At the r2SCAN-D4//ωB97X-D3(BJ) level, gas-phase electron-impact dipolar dissociation of Pt(CO)2(C5H5N) to Pt(CO)2⁻ + C5H5N⁺ + e⁻ (py: pyridine) (remark: not checked against measurements) shows a 0 K thermochemical threshold energy of 8.41 eV.

At the PBE0-D3(BJ)//ωB97X-D3(BJ) level, the gas-phase dissociative electron attachment e⁻ + PtCp2 → PtCp⁻ + Cp (remark: not checked against measurements) shows a 0 K thermochemical threshold energy of 1.97 eV.

At the ωB97M-V//ωB97X-D3(BJ) level, the gas-phase dissociative ionization e⁻ + PH2(NiPr2) → PH2 + NiPr2⁺ (rearranged) + 2 e⁻ (remark: not checked against measurements) shows a 0 K thermochemical threshold energy of 7.36 eV.

At the CCSD(T)//ωB97X-D3(BJ) level, dissociative electron capture by gaseous MoCl5(SH) to form the MoCl5⁻ anion and neutral SH (remark: not checked against measurements; some of this molecule's thresholds have a large triples correction) shows a 0 K thermochemical threshold energy of -3.35 eV.

At the r2SCAN-D4//ωB97X-D3(BJ) level, the gas-phase dissociative electron attachment e⁻ + Cu(dmae)2 → Cu(dmae) + dmae⁻ (dmae: 2-dimethylaminoethoxo) (remark: not checked against measurements) shows a 0 K thermochemical threshold energy of 2.25 eV.

At the PBE0-D3(BJ)//ωB97X-D3(BJ) level, the gas-phase dissociative ionization e⁻ + YEt2(NH2) → YEt2⁺ + NH2 + 2 e⁻ (remark: not checked against measurements) shows a 0 K thermochemical threshold energy of 9.24 eV.

At the ωB97M-V//ωB97X-D3(BJ) level, the gas-phase ion-pair formation e⁻ + YEt2(OH) → YEt2⁺ + OH⁻ + e⁻ (remark: not checked against measurements) shows a 0 K thermochemical threshold energy of 8.97 eV.

At the r2SCAN-D4//ωB97X-D3(BJ) level, the gas-phase dissociative electron attachment e⁻ + LaCl2(NEt2) → LaCl2 + NEt2⁻ (remark: not checked against measurements) shows a 0 K thermochemical threshold energy of 2.88 eV.

At the CCSD(T)//ωB97X-D3(BJ) level, the gas-phase ion-pair formation e⁻ + Sc(SMe)3 → Sc(SMe)2⁺ + SMe⁻ + e⁻ (remark: not checked against measurements) shows a 0 K thermochemical threshold energy of 8.14 eV.

According to r2SCAN-D4//ωB97X-D3(BJ), gas-phase EI dissociative ionization Y(CHMe2)Cl2 + e⁻ → YCl2 + Me2CH⁺ + 2 e⁻ (remark: not checked against measurements) has a 0 K thermochemical threshold energy of 9.87 eV.

At the CCSD(T)//ωB97X-D3(BJ) level, the gas-phase ion-pair formation e⁻ + Sn(NHMe)(NEtMe) → Sn(NHMe)⁻ + NEtMe⁺ (rearranged) + e⁻ (remark: not checked against measurements) shows a 0 K thermochemical threshold energy of 7.35 eV.

According to CCSD(T)//ωB97X-D3(BJ), the gas-phase dissociative ionization e⁻ + AcOtBu → OtBu + CH3CO⁺ + 2 e⁻ (parent molecule: tert-butyl acetate) has a 0 K thermochemical threshold energy of 11.18 eV.

According to PBE0-D3(BJ)//ωB97X-D3(BJ), the gas-phase dissociative ionization e⁻ + Pt(OH)(Me-amd) → Pt(Me-amd) + OH⁺ + 2 e⁻ (Me-amd: N,N'-dimethylacetamidinato) (remark: not checked against measurements) has a 0 K thermochemical threshold energy of 17.10 eV.

According to PBE0-D3(BJ)//ωB97X-D3(BJ), the gas-phase dissociative electron attachment e⁻ + Y(OH)(OiPr)2 → Y(OH)(OiPr)⁻ + OiPr (remark: not checked against measurements) has a 0 K thermochemical threshold energy of 3.91 eV.

According to ωB97M-V//ωB97X-D3(BJ), the gas-phase dissociative ionization e⁻ + TiCl4(py) → TiCl4 + pyridine⁺ + 2 e⁻ (py: pyridine) (remark: not checked against measurements) has a 0 K thermochemical threshold energy of 9.77 eV.

According to B2GP-PLYP-D3(BJ)//ωB97X-D3(BJ), the gas-phase dissociative electron attachment e⁻ + SiCpF3 → SiCpF2⁻ + F (remark: not checked against measurements) has a 0 K thermochemical threshold energy of 4.73 eV.

At the B2GP-PLYP-D3(BJ)//ωB97X-D3(BJ) level, the gas-phase dissociative ionization e⁻ + MoCl(NCMe)2 → Mo(NCMe)2⁺ (rearranged) + Cl + 2 e⁻ (NCMe: acetonitrile) (remark: not checked against measurements) shows a 0 K thermochemical threshold energy of 10.10 eV.

According to CCSD(T)//ωB97X-D3(BJ), the gas-phase ion-pair formation e⁻ + Si(tBu)Cl3 → SiCl3⁻ + tBu⁺ + e⁻ (remark: not checked against measurements) has a 0 K thermochemical threshold energy of 7.64 eV.

According to ωB97M-V//ωB97X-D3(BJ), the gas-phase dissociative electron attachment e⁻ + SiCpH3 → SiCpH2⁻ + H (remark: not checked against measurements) has a 0 K thermochemical threshold energy of 2.25 eV.

According to CCSD(T)//ωB97X-D3(BJ), the gas-phase dissociative electron attachment e⁻ + PMe2(NEt2) → PMe2 + NEt2⁻ (remark: not checked against measurements) has a 0 K thermochemical threshold energy of 2.24 eV.

According to CCSD(T)//ωB97X-D3(BJ), the gas-phase dissociative ionization e⁻ + Te(NH2)(OtBu) → Te(NH2) + OtBu⁺ (rearranged) + 2 e⁻ (remark: not checked against measurements) has a 0 K thermochemical threshold energy of 8.43 eV.

According to PBE0-D3(BJ)//ωB97X-D3(BJ), the DD process e⁻ + WCl5(THF) → WCl5⁻ + THF⁺ + e⁻ in the gas phase (thf: tetrahydrofuran) (remark: not checked against measurements) has a 0 K thermochemical threshold energy of 6.78 eV.

According to PBE0-D3(BJ)//ωB97X-D3(BJ), the gas-phase dissociative electron attachment e⁻ + BMe2(dmp) → BMe(dmp) + CH3⁻ (dmp: 3-dimethylaminopropyl) (remark: not checked against measurements) has a 0 K thermochemical threshold energy of 3.95 eV.

At the CCSD(T)//ωB97X-D3(BJ) level, the gas-phase dissociative ionization e⁻ + YCl2(NEt2) → YCl(NEt2)⁺ (rearranged) + Cl + 2 e⁻ (remark: not checked against measurements) shows a 0 K thermochemical threshold energy of 10.91 eV.

At the B2GP-PLYP-D3(BJ)//ωB97X-D3(BJ) level, the gas-phase ion-pair formation e⁻ + PtCl2(tmeda) → PtCl2⁻ + tmeda⁺ + e⁻ (tmeda: tetramethylethylenediamine) (remark: not checked against measurements) shows a 0 K thermochemical threshold energy of 7.07 eV.

According to ωB97M-V//ωB97X-D3(BJ), the gas-phase dissociative electron attachment e⁻ + MoO2H(iPr-amd) → MoO2(iPr-amd) + H⁻ (iPr-amd: N,N'-diisopropylacetamidinato) (remark: not checked against measurements) has a 0 K thermochemical threshold energy of 1.62 eV.

At the r2SCAN-D4//ωB97X-D3(BJ) level, the gas-phase dissociative ionization e⁻ + Mn(OH)(hfac) → Mn(OH)⁺ + hfac + 2 e⁻ (hfac: hexafluoroacetylacetonato) (remark: not checked against measurements) shows a 0 K thermochemical threshold energy of 12.14 eV.

According to PBE0-D3(BJ)//ωB97X-D3(BJ), the gas-phase dissociative ionization e⁻ + Hf(OMe)4(thf) → Hf(OMe)4⁺ + THF + 2 e⁻ (thf: tetrahydrofuran) (remark: not checked against measurements) has a 0 K thermochemical threshold energy of 9.41 eV.

According to r2SCAN-D4//ωB97X-D3(BJ), H⁺ fragment ion production via e⁻ + SeH(NiPr2) → Se(NiPr2) + H⁺ + 2e⁻ in the gas phase (remark: not checked against measurements) has a 0 K thermochemical threshold energy of 16.08 eV.

According to r2SCAN-D4//ωB97X-D3(BJ), the gas-phase dissociative electron attachment e⁻ + Co(vtms)(CO)2(NO) → Co(vtms)(CO)2⁻ + NO (vtms: vinyltrimethylsilane) (remark: not checked against measurements; the double hybrid and the other functionals disagree) has a 0 K thermochemical threshold energy of 0.11 eV.

According to r2SCAN-D4//ωB97X-D3(BJ), the gas-phase dissociative ionization e⁻ + Mg(NMe2)(OH) → Mg(OH) + NMe2⁺ (rearranged) + 2 e⁻ (remark: not checked against measurements) has a 0 K thermochemical threshold energy of 8.53 eV.

At the B2GP-PLYP-D3(BJ)//ωB97X-D3(BJ) level, the gas-phase dissociative ionization e⁻ + YCl2(NMe2) → YCl2⁺ + NMe2 + 2 e⁻ (remark: not checked against measurements) shows a 0 K thermochemical threshold energy of 10.42 eV.